Calculated properties

Crystal; Space group; Case; Method; Remark; Substitutional energy [eV]
Hf₄NbS₁₀; #12; chlorine dopant on a sulfur site (site 3 of 5), 1/30 substitution; r²SCAN+D3(BJ)-ATM; doubtful: the cells may differ in a second way, such as a distortion that only some of them made, so their differences needn't come from the stated change; -0.5
Pt₅Al; #12; zinc dopant on a platinum site (site 2 of 3), 1/30 substitution; BEEF-vdW; doubtful: it includes the strain energy of another functional's geometry; -0.8
LaAu₃As₂; #2; barium dopant on a lanthanum site, 1/4 substitution; BEEF-vdW; doubtful: it includes the strain energy of another functional's geometry; 0.6
Sr₃SiO₅; #130; selenium dopant on an oxygen site (5-fold site), 1/20 substitution; GGA-PBEsol; -; 3.2
Sr₂AlGeAs; #2; silicon dopant on a germanium site, 1/6 substitution; SOGGA11; doubtful: it includes the strain energy of another functional's geometry; 0.5
thortveitite-type Sc₂Ge₂O₇; #12; arsenic dopant on a germanium site, 1/8 substitution; LDA; doubtful: it includes the strain energy of another functional's geometry; 2.6
MgLa₃Al₂; #123; zinc dopant on an aluminum site, 1/8 substitution; LDA; doubtful: it includes the strain energy of another functional's geometry; 0.1
La₃Rh₂; #148; hafnium dopant on a lanthanum site (4-fold site), 1/18 substitution; mBEEF; doubtful: it includes the strain energy of another functional's geometry; 0.5
Ti₃Hf₂C₂N₃; #5; oxygen dopant on a carbon site (next to 2 Hf and 4 Ti), 1/10 substitution; MACE-MPA-0 (machine-learned potential); -; -3.5
TaCo₂Cu; #225; niobium dopant on a tantalum site, 1/8 substitution; r²SCAN; doubtful: it includes the strain energy of another functional's geometry; 0.2
AgCN₄H₄; #2; cadmium dopant on a silver site, 1/4 substitution; SevenNet-0+D3(BJ) (machine-learned potential); -; -0.9
CsLiTlBi; #160; antimony dopant on a bismuth site, 1/8 substitution; r²SCAN+rVV10+SOC; doubtful: it includes the strain energy of another functional's geometry; -0.2